{"compound": "NiCu", "space_group": "Pm-3m", "method": "rSCAN", "computed band-gap energy [eV]": 0.00}
{"compound": "In3BAs2Sb2", "space_group": "P3m1", "method": "DFT-HSE06", "computed band-gap energy [eV]": 0.00}
{"compound": "Sr2TiSnO6", "space_group": "Fm-3m", "method": "HSEsol", "computed band-gap energy [eV]": 4.79}
{"compound": "Fe4GaAlN2", "space_group": "P-6m2", "method": "DFT (LDA)", "computed band-gap energy [eV]": 0.00}
{"compound": "TiZnBi", "space_group": "I4/mmm", "method": "rSCAN", "computed band-gap energy [eV]": 0.00}
{"compound": "FeMnS3", "space_group": "P21/m", "method": "DFT-PBEsol", "computed band-gap energy [eV]": 0.00}
{"compound": "B2PAs", "space_group": "I-42d", "system": "uniaxial strain ∥ [001]: +0.8%", "method": "TASK", "computed band-gap energy [eV]": 1.50}
{"compound": "Sr2HfNiO6", "space_group": "P4/mmm", "system": "P4/mmm configuration, 33% heteroatomic pairs", "method": "DFT (LDA)", "computed band-gap energy [eV]": 0.00}
{"compound": "AuAg2Sn4", "space_group": "C2/m", "system": "biaxially strained by +3% in the (001) plane, cell otherwise fixed", "method": "DFT-HSE06", "computed band-gap energy [eV]": 0.00}
{"compound": "RbCrS2O8", "space_group": "P-3", "method": "DFT-r2SCAN", "computed band-gap energy [eV]": 3.00}
{"compound": "chalcopyrite MgGeAs2", "method": "DFT-HSE06", "computed band-gap energy [eV]": 1.54}
{"compound": "Cs2TaOBr5", "space_group": "I4mm", "system": "same cell size and shape as Cs2TaOCl5", "method": "DFT-r2SCAN", "computed band-gap energy [eV]": 2.12}
{"compound": "Ag5F4I", "space_group": "I4/m", "system": "same cell size and shape as Ag5F4Br", "method": "DFT-PBEsol", "computed band-gap energy [eV]": 0.00}
{"compound": "Sr6Pt2Au", "space_group": "P-31m", "method": "WC", "computed band-gap energy [eV]": 0.00}
{"compound": "CsK2Cr3Te6", "space_group": "C2/m", "system": "alternating spin-up and spin-down (001) planes", "method": "optPBE-vdW", "computed band-gap energy [eV]": 0.60}
{"compound": "Ag5Cu3", "space_group": "P2/m", "system": "biaxially strained by +0.8% in the (001) plane", "method": "DFT-HSE06", "computed band-gap energy [eV]": 0.00}